crystal, symmetry, system, theory, remark, result
CaS2O6, -, free-standing 2D crystal, r2SCAN, -, electron affinity (EA) 2.01 eV
BaAg2In2(1 0 0) surface, "P4/nmm, No. 129", t_film = 9.5 Å, HSE06, "doubtful: the cells may differ in a second way, such as a distortion that only some of them made, so their differences needn't come from the stated change", electron work function 3.40 eV
Co11Pb3Si2, "P4/mmm, No. 123", -, SCAN+rVV10, doubtful: it includes the strain energy of another functional's geometry, E_f 0.18 eV per atom
K3CrH6(1 1 0) surface, "Fm-3m, No. 225", t_film = 11.9 Å, HSE06, -, E_vac − E_VBM 5.08 eV
LiCa3SbO6, "R-3c, No. 167", "sodium-for-calcium substitution, 1 in every 12 substituted", HSE06, doubtful: it includes the strain energy of another functional's geometry, substitution energy E_sub 5.63 eV
AuCuSn2, P3m1, "Cd substituting for Sn (site 1 of 8), 1 in 24", PBEsol, -, density of states within about 0.4 eV of the Fermi energy 0.342 states/eV per atom
Sr2MgS3, "P-3m1, No. 164", "neutral copper in an interstitial position, supercell size: 24 atoms", PBEsol, doubtful, total spin magnetic moment of the cell 0.100 μB; largest local magnetic moment (spin contribution) 0.004 μB
In3B3P5As, "P3m1, No. 156", -, AM05, -, density of states within about 0.4 eV of the Fermi energy 0.133 states/eV per atom